Calculated properties

compound  system  method  lowest Wiberg bond order from Ta to the ligand's carboxyl O  highest Wiberg bond order from Ta to the ligand's carboxyl O  lowest Wiberg bond order from Ta to water  highest Wiberg bond order from Ta to water
aqueous [Ta(C2O4)3(H2O)2]⁻  dodecahedral, singlet, ligand bound by 6 carboxyl O; ligand, in any protonation state: oxalate  ωB97M-V/SMD//B3LYP-D4 with no outer waters  0.52  0.64  0.38  0.39